Calculated properties

| crystal | space group | functional | remark | formation energy [eV per atom] | lab value |
|---|---|---|---|---|---|
| VMoRu | P4/nmm, tetragonal | HSE06 | doubtful: it includes the strain energy of another functional's geometry | -0.20 | - |
| Ti5Ga2N3 | R-3m | r²SCAN | - | -1.45 | - |
| BaSrGa2F10 | C2, monoclinic | r²SCAN | - | -3.47 | - |
| RbAgO2 | C2/c, monoclinic | HSE06 | - | -0.53 | - |
| Zr2Te5S | Pm, monoclinic | rMS-RPBEl | doubtful: it includes the strain energy of another functional's geometry | -0.79 | - |
| LaBiO3 | R-3, rhombohedral | PBEsol | - | -2.38 | - |
| Pt3Ni4 | Immm, orthorhombic | PBEsol | - | -0.08 | - |
| Au3CuSn3 | R-3, rhombohedral | r²SCAN | - | -0.01 | - |
| Ba2LiAgHfS5 | P-1, triclinic | PET-OMat-S+D3(BJ) (machine-learned potential) | - | -1.67 | - |
| Ag2CdSnTeS2Se | Cm, monoclinic | r²SCAN | - | -0.38 | - |
| Sc5Al3 | P4/mmm | r²SCAN | - | -0.38 | - |
| Ag5Cu4 | P31m, trigonal | PET-MAD-S 1.6 (machine-learned potential) | - | 0.12 | - |
| TaRhNiZn | I-4m2, tetragonal | PBEsol | - | -0.41 | - |
| BaCoNiP2 | I-4m2, tetragonal | MACE-MPA-0 (machine-learned potential) | - | -0.80 | - |
| Cd3ZnS3Te | R3m, rhombohedral | HSE06 | doubtful: it includes the strain energy of another functional's geometry | -0.69 | - |
| CaMgLa4Se3S3 | P2/m, monoclinic | HSE06 | doubtful: it includes the strain energy of another functional's geometry | -2.07 | - |
| YScAlN3 | Cm, monoclinic | LDA | doubtful: it includes the strain energy of another functional's geometry | -2.03 | - |
| SnGe3Si3C | Pm, monoclinic | SG4 | doubtful: it includes the strain energy of another functional's geometry | 0.28 | - |
| Ga4Al4N7As | Cm | HSE06 | - | -0.74 | - |
| Cu2TeBr6 | R-3 | LDA | doubtful: it includes the strain energy of another functional's geometry | -0.54 | - |
| magnesium selenate | I-4, tetragonal | PBEsol | - | -1.44 | MgSeO4 (phase not stated): formation enthalpy -968.51 kJ/mol (298 K) |
| NiAu2Zn3 | P4/mmm, tetragonal | LDA | doubtful: it includes the strain energy of another functional's geometry | -0.22 | - |
| Rb4Al3InBi4H4 | P3m1, trigonal | LAK | doubtful: it includes the strain energy of another functional's geometry | -0.33 | - |
| Ba2InSe4 | P2_1/m, monoclinic | HSE06 | doubtful: it includes the strain energy of another functional's geometry | -1.54 | - |